DFT results

crystal & symmetry & system & method & remark & result \\
\hline
tetragonal Mg₂Rh₅NiB₂ & P4/mbm & neutral vacancy on the nickel sublattice, supercell of 40 atoms & DFT-r2SCAN & - & D(E) averaged from about 0.4 eV below to about 0.4 eV above E_F 0.525 states/eV per atom; electron spin polarization in an energy window around E_F -18.67 %; maximum local spin moment 1.033 μ_B \\
monoclinic Zn₃Mo₂O₉ & P2₁/m & hydrogen incorporated on the oxygen sublattice (site 7 of 7), 1 of 18 replaced & DFT (LDA) & - & theoretical energy gap between occupied and unoccupied states 0.611 eV \\
tetragonal MgTiPdIn & P4mm & cobalt incorporated on the palladium sublattice, 25% Co-doped & DFT-r2SCAN & - & D(E) averaged from about 0.4 eV below to about 0.4 eV above E_F 0.605 states/eV per atom \\
wolframite-type NiWO₄ & - & antimony incorporated on the nickel sublattice, 1 of 4 replaced & DFT-HSE06 & not the ground state; doubtful: it includes the strain energy of another functional's geometry & ΔE_sub 3.40 eV \\
orthorhombic NiCu₃Ru₅ & Imm2 & - & DFT-PBEsol & - & theoretical VBM–CBM gap 0.00 eV \\
Hf4Nb2TiC7 & Imm2 & - & MS-PBEl & - & D(E) averaged from about 0.4 eV below to about 0.4 eV above E_F 0.238 states/eV per atom \\
triclinic HfSn₃S₄Se₄ & P1 & - & HSE12 & - & theoretical widest band gap in the vicinity of the Fermi level 1.518 eV; theoretical energy gap between occupied and unoccupied states 1.518 eV \\
RuRhCo & P3m1 & Pd substituting for Rh, 1 in 9 & DFT-PBEsol & - & ΔE_sub 0.22 eV \\
trigonal La₃RhAl₃Ge₂ & P31m & neutral nitrogen interstitial defect, 27-atom supercell, referenced to the pure elements & LAK & doubtful: it includes the strain energy of another functional's geometry & energy of formation -0.57 eV \\
tetragonal MoCo₃Ni₄ (100) & I4/mmm & 5.2 Å slab & DFT-HSE06 & doubtful & electron work function 4.35 eV \\
rhombohedral Sc₈Si₃Te₄Se & R3̄m & neutral native silicon interstitial, supercell of 32 atoms & DFT-r2SCAN & - & largest atomic shift in the host crystal 0.539 Å \\
orthorhombic RhPt₂ZnO₆ & Cmmm & - & BEEF-vdW & doubtful: the k-mesh, or the interpolation on it, may be too coarse & maximum local spin moment 0.340 μ_B \\
Ba2Au3Ge & Pmm2 & neutral Au vacancy (next to 1 Au and 2 Ge), 24-atom cell & r2SCAN+D3(BJ) & - & D(E) averaged from about 0.4 eV below to about 0.4 eV above E_F 0.523 states/eV per atom \\
rhombohedral Na₃WO₃F₃ & R3 & neutral vacancy on the sodium sublattice (site 2 of 3), supercell of 30 atoms & DFT-r2SCAN & - & net μ_spin per cell 1 μ_B; maximum local spin moment 0.177 μ_B \\
rhombohedral LiSbF₆ & R3̄ & mercury incorporated on the lithium sublattice, 1 of 4 replaced & GW (G0W0 from r2SCAN) & - & theoretical widest band gap in the vicinity of the Fermi level 4.093 eV; theoretical energy gap between occupied and unoccupied states 2.731 eV \\
rhombohedral Sc₂AsSe (112̄0) & R3̄m & 7.6 Å slab & HISS & - & electron work function 3.35 eV \\
monoclinic ZrTiTe₄ & P2/m & lithium incorporated on the titanium sublattice, 1 of 4 replaced & DFT-r2SCAN & doubtful: it includes the strain energy of another functional's geometry & ΔE_sub 1.84 eV \\
hexagonal Co₃PdNi₂ (112̄0) & P6̄m2 & 5.1 Å slab & DFT-HSE06 & - & D(E) averaged from about 0.2 eV below to about 0.2 eV above E_F 0.247 states/eV per atom \\
monoclinic Ba₄Hg₂AsP₃ & Cm & - & MS1 & doubtful: it includes the strain energy of another functional's geometry & mixing enthalpy with respect to Cmc21 Ba₂HgAs₂ and Cmc21 Ba₂HgP₂ 0.473 meV atom⁻¹ \\
Cd2Zn2SSe3 & P3m1 & neutral Zn vacancy (next to 4 Se), 32-atom cell, from the pure elements & AM05 & doubtful: it includes the strain energy of another functional's geometry & energy of formation 3.04 eV \\
B2 TiCo & Pm3̄m & silicon incorporated on the cobalt sublattice, 1 of 16 replaced & PET-OMat-S (machine-learned potential) & - & ΔE_sub -0.26 eV \\
NbW2Mo & Immm & (010) surface, 6.7 Å film & DFT-r2SCAN & - & D(E) averaged from about 0.2 eV below to about 0.2 eV above E_F 0.943 states/eV per atom \\
tetragonal CsRb₃Ba₄As₂Sb₂ & I4mm & - & DFT-r2SCAN & - & mean atomic volume 48.1 Å³ per atom \\
triclinic ScAgH₄Cr₂O₁₀ & P1̄ & niobium incorporated on the chromium sublattice, 1 of 6 replaced & r2SCAN+rVV10 & - & theoretical widest band gap in the vicinity of the Fermi level 1.358 eV; theoretical energy gap between occupied and unoccupied states 0.202 eV \\
orthorhombic Sc₆Ir₅Pt (010) & Cmmm & 13.3 Å slab & DFT (LDA) & doubtful: it includes the strain energy of another functional's geometry & surface formation energy 2.43 J/m² \\
rhombohedral SnGe₃ (112̄0) & R3m & hydrogen-terminated film, 8.3 Å thick & DFT (LDA) & - & theoretical direct band gap 0.932 eV \\
orthorhombic Sn₂InSbSe₅ & Cmc2₁ & - & r2SCAN+rVV10 & - & G_H 13.92 GPa; polycrystalline Young's modulus (Hill) 35.87 GPa; ν (Hill average) 0.289 \\
monoclinic YNbO₄ (010) & P2/c & 10.8 Å slab & DFT-r2SCAN & - & surface formation energy 1.45 J/m² \\
trigonal Pt₂Si & P31m & rhenium incorporated on the platinum sublattice (4-fold site), 1 of 18 replaced & MS-PBEl & - & D(E) averaged from about 0.4 eV below to about 0.4 eV above E_F 0.323 states/eV per atom \\
full-Heusler MnCo₂Al (110) & - & 4.0 Å slab & DFT-r2SCAN & doubtful & surface formation energy 2.34 J/m² \\
matlockite-type CaHCl & - & neutral vacancy on the chlorine sublattice, supercell of 48 atoms & vdW-DF2 & - & net μ_spin per cell 1 μ_B; maximum local spin moment 0.042 μ_B \\
monoclinic Ga₂AlAsTe₃ & Cm & - & MS0 & doubtful & directionally averaged hole effective mass (harmonic mean) 0.320 mₑ \\